First-principles data

Task: estimate the HSE06 result for the (010) face of HfAs (Cmcm, #63) (9.7 Å film).
Answer: work function 4.45 eV

Q: What does LDA give for neutral Ru_Al (4-fold site) in RuPtAl4 (R-3m, #166) (24-atom cell)?
A: The density of states within about 0.4 eV of the Fermi level is 0.527 states/eV per atom.

Task: estimate the HSE06 result for the (110) face of KSrBr3 (Cmcm, #63) (12.6 Å film).
Answer: electron affinity 2.17 eV

Task: estimate the r²SCAN result for a neutral P vacancy (next to 1 Al and 3 In) in In3Al2P3Sb2 (Cm) (30-atom cell) (remark: doubtful: the moment doesn't fit the electron count, so bands are partly filled on this k-mesh).
Answer: net spin moment of the cell 0.625 μB and largest spin moment on one atom 0.077 μB

Task: estimate the PBEsol result for the (11-20) face of BaSrPdGa (R3m, #160) (6.7 Å film).
Answer: surface energy 0.62 J/m²

Q: What does BEEF-vdW give for Ta_Cu (site 2 of 2) in famatinite-type Cu3AsSe4 (1 in 15) (remark: doubtful: it includes the strain energy of another functional's geometry)?
A: The substitution energy is -0.81 eV.

Task: estimate the BEEF-vdW result for Se_S in Zr5Pb3S (P63/mcm, #193) (1 in 4) (remark: doubtful: it includes the strain energy of another functional's geometry).
Answer: substitution energy 0.90 eV

Task: estimate the PBEsol result for P_Se (site 3 of 7) in Mg2Cd4HgSe7 (R3m, #160) (1 in 28) (remark: doubtful: the moment doesn't fit the electron count, so bands are partly filled on this k-mesh).
Answer: net spin moment of the cell 0.555 μB and largest spin moment on one atom 0.094 μB

Task: estimate the r²SCAN result for CrOF3 (P41).
Answer: lattice constant a 5.153 Å and lattice constant c 8.867 Å
Experimentally, it has a = 5.174, c = 8.921 Å.

Task: estimate the mBEEF result for a neutral Cu interstitial in Pb5S2Se3 (C2/m) (30-atom cell, from the pure elements) (remark: doubtful: it includes the strain energy of another functional's geometry).
Answer: formation energy 1.64 eV

Task: estimate the MS2 result for YCu4AlGa (I-4m2) (remark: doubtful: it includes the strain energy of another functional's geometry).
Answer: energy of mixing from YCu4Al2 and YCu4Ga2 in the I4/mmm structure -3.614 meV/atom

Q: What does HSE06 give for the (010) face of Au3In5Sb (Imm2, #44) (13.9 Å film)?
A: The work function is 4.16 eV.

Task: estimate the HSE06 result for Zn3S2Te (P63mc, #186).
Answer: formation energy -0.78 eV per atom

Task: estimate the HSE12s result for a neutral P-on-In antisite (site 1 of 2) in InGaAlP3 (P1) (24-atom cell).
Answer: computed widest gap near the Fermi level 0.993 eV and computed gap between filled and empty levels 0.993 eV

Task: estimate the HSE06 result for a neutral Nb vacancy (14-fold site) in Nb3Ru4Al (P4/mmm) (32-atom cell, from the pure elements) (remark: doubtful: it includes the strain energy of another functional's geometry).
Answer: formation energy 1.74 eV

Q: What does HISS+SOC give for the (010) face of La2NiAgZn (P21/m, #11) (4.5 Å film)?
A: The work function is 2.85 eV.

Q: What does r²SCAN give for neutral Sc_i in Sc8Ta (I4/mmm, #139) (27-atom cell, Ta-rich)?
A: The formation energy is 2.33 eV.

Q: What does r²SCAN+SOC give for the (100) surface of Cu3Sn (I4/mmm) (3.8 Å film)?
A: The work function is 4.36 eV.

Task: estimate the BLYP result for Co_Fe in FeIrPt6 (C2/m, #12) (1 in 4).
Answer: density of states within about 0.4 eV of the Fermi level 1.010 states/eV per atom, spin polarisation near the Fermi level -2.36 %, net spin moment of the cell 16.7 μB and largest spin moment on one atom 3.113 μB

Task: estimate the HSE06 result for Ba3Zn2Sn4 (C2/m, #12).
Answer: computed band gap 0.00 eV

Task: estimate the AM05 result for Pd_Au in La6Ir2CoAu (R3, #146) (1 in 4) (remark: doubtful: it includes the strain energy of another functional's geometry).
Answer: substitution energy -0.10 eV

Q: What does r²SCAN give for the (010) face of Ti4Mo3 (Cm, #8) (6.3 Å film)?
A: The surface energy is 2.56 J/m².

Q: What does vdW-DF3-opt2 give for neutral Va_Sc in Sc2ZrPd (P4/mmm, #123) (32-atom cell)?
A: The density of states within about 0.4 eV of the Fermi level is 1.066 states/eV per atom.

Task: estimate the PBEsol result for Co_Cu in orthorhombic Cu2GeSe3 (10% Co).
Answer: density of states within about 0.4 eV of the Fermi level 0.248 states/eV per atom, spin polarisation near the Fermi level -17.30 %, net spin moment of the cell 2.015 μB and largest spin moment on one atom 1.578 μB